## ScAlN2 in R-3m, (10-10) surface, 4.4 Å film
PBE results
calculated lowest direct bandgap: 0.154 eV